Computed values

compound	symmetry	system	theory	remark	⁶⁹Ga isotropic hyperfine coupling [MHz]	Ga-69 dipolar hyperfine constant A_dip (A∥ = A_iso + 2A_dip) [MHz]
wurtzite GaN	P63mc	pair made of B replacing Ga and Mn replacing Ga, charge +1, spin 3/2, about C1 symmetry, nucleus: Ga with 4 N at 1.93 to 2.00 Å, 3.25 Å from the atom with the most spin	PBEsol on HSE06 geometries	the isotropic part lacks core polarization	29.7	1.97
monoclinic Ga2O3	-	pair made of Be replacing Ga and C replacing O, charge 0, spin 1/2, on the Ga site with 4 O at a mean 1.84 Å and the O site with 3 Ga at a mean 1.87 Å, about C1 symmetry, nucleus: Ga with 4 O at 1.92 to 2.19 Å and 1 C at 1.99 Å, 1.99 Å from the atom with the most spin	HSE06	this charge is never the stable one; the isotropic part lacks core polarization	-69.6	5.84
zinc-blende GaP	F-43m	pair made of N replacing P and the H interstitial, charge 0, spin 1/2, about C3v symmetry, nucleus: Ga with 4 P at 2.35 to 2.36 Å, 3.7 Å from the atom with the most spin, mean of 3 alike	DD-PBE0 on HSE06 geometries	the isotropic part lacks core polarization	117	4.98
zinc-blende GaAs	F-43m	W interstitial, charge +1, spin 1/2, about C3v symmetry, nucleus: Ga with 4 As at 2.40 to 2.59 Å and 1 W at 2.58 Å, 2.58 Å from the atom with the most spin, mean of 3 alike	DD-PBE0 on HSE06 geometries	the isotropic part lacks core polarization	-40.0	-1.33